DFT results

* low-density a-InGaZnO4 model with ρ = 5.24 g·cm⁻³, O atom (bonded to 2 Ga and 1 Zn; to 1 In, 2 Ga and 1 Zn without the defect; 2.83 Å from the defect) at interstitial H (charge -1; as a hydroxyl; nearest metals In at 2.6 Å, Zn at 2.6 Å, Ga at 3.0 Å, Ga at 3.0 Å and Ga at 3.1 Å): LAK on r2SCAN geometries (remark: such values missed their lab check; a learned potential made the glass; metals trap two of the electrons, and in HSE06 such forms are almost never as stable as charge +1) quadrupole coupling C_Q of ¹⁷O 4.38 MHz